Calculated properties

crystal & space group & case & functional & result \\
\hline
HfCr2C2 & R-3m & - & PBEsol+DMFT & largest lasting magnetic moment of any d shell in the paramagnetic regime 0.529 μ_B; highest instantaneous on-site magnetic moment of the d electrons 2.023 μ_B; quasiparticle mass enhancement 1.508 \\
W$_{7}$Rh$_{6}$ & No. 166 & on the lattice of Hf7Rh6 & PBEsol+DMFT & largest lasting magnetic moment of any d shell in the paramagnetic regime 0.069 μ_B; highest instantaneous on-site magnetic moment of the d electrons 1.303 μ_B; quasiparticle mass enhancement 1.058 \\
AuPd$_{4}$In & No. 65 & - & PBEsol+DMFT & largest lasting magnetic moment of any d shell in the paramagnetic regime 0.013 μ_B; highest instantaneous on-site magnetic moment of the d electrons 0.655 μ_B; quasiparticle mass enhancement 1.041 \\
Co$_{4}$Ag & No. 166 & on the lattice of Co4Cu & PBEsol+DMFT & largest lasting magnetic moment of any d shell in the paramagnetic regime 0.640 μ_B; highest instantaneous on-site magnetic moment of the d electrons 1.559 μ_B; quasiparticle mass enhancement 1.950 \\
CuPtO$_{3}$ & No. 148 & - & PBEsol+DMFT & largest lasting magnetic moment of any d shell in the paramagnetic regime 0.925 μ_B; highest instantaneous on-site magnetic moment of the d electrons 0.979 μ_B \\
BaVMnP2 & I-4m2 & -0.75% biaxial strain in the (001) plane & PBEsol+DMFT & largest lasting magnetic moment of any d shell in the paramagnetic regime 1.735 μ_B; highest instantaneous on-site magnetic moment of the d electrons 2.518 μ_B \\
Sc$_{3}$CoPt$_{2}$ & No. 123 & - & PBEsol+DMFT & largest lasting magnetic moment of any d shell in the paramagnetic regime 0.477 μ_B; highest instantaneous on-site magnetic moment of the d electrons 1.507 μ_B; quasiparticle mass enhancement 1.470 \\
Mn$_{2}$Ir$_{5}$Rh$_{5}$ & No. 47 & - & PBEsol+DMFT & largest lasting magnetic moment of any d shell in the paramagnetic regime 2.714 μ_B; highest instantaneous on-site magnetic moment of the d electrons 3.150 μ_B \\
Ta3NbFe4Co4Ga4 & P-43m & at 4 GPa & PBEsol+DMFT & largest lasting magnetic moment of any d shell in the paramagnetic regime 0.531 μ_B; highest instantaneous on-site magnetic moment of the d electrons 1.733 μ_B; quasiparticle mass enhancement 1.792 \\
Tl$_{2}$VI$_{5}$Br & No. 107 & - & PBEsol+DMFT & largest lasting magnetic moment of any d shell in the paramagnetic regime 1.349 μ_B; highest instantaneous on-site magnetic moment of the d electrons 1.982 μ_B; quasiparticle mass enhancement 2.900 \\
Y$_{2}$FeC & No. 71 & +1% biaxial strain in the (001) plane, other dimensions held & PBEsol+DMFT & largest lasting magnetic moment of any d shell in the paramagnetic regime 0.730 μ_B; highest instantaneous on-site magnetic moment of the d electrons 1.904 μ_B; quasiparticle mass enhancement 1.706 \\
VS$_{2}$ & No. 194 & on the lattice of NbS2 & PBEsol+DMFT & largest lasting magnetic moment of any d shell in the paramagnetic regime 0.611 μ_B; highest instantaneous on-site magnetic moment of the d electrons 1.858 μ_B; quasiparticle mass enhancement 1.589 \\